Simulation summary

We ran hybrid DFT (HSE06) on indium aluminum gallium antimonide (In8AlGaSb10) [Cm, No. 8] (remark: doubtful: it includes the strain energy of another functional's geometry) and found that its formation energy referenced to the Imm2 phases of In4GaSb5 and In4AlSb5 is 0.085 meV per atom.